Simulation summary

formula; case; theory; remark; smallest bonded Al–Al distance [angstrom]; longest Al-Al bond distance [angstrom]; Al(surface)-O(adsorbate) bond distance [angstrom]
bare Al(111); "surface Al atom (bonded to 6 Al, and to O of the adsorbate; 0.3 Å above the adsorbate-free surface's top heavy atom) beside the adsorbed product of the step Cu(acac)2 → Cu(acac)* + acac*, coverage 0.91 per nm²"; r2SCAN+rVV10; the product may have lower forms; 2.83; 2.88; 1.86